monoclinic Ba4 Bi3 Sb1 Zn2 (Cm) by DFT-PBE -> average bond length from Bi to its 2 closest atoms 2.896 Å, average bond length from Sb to its 2 closest atoms 2.806 Å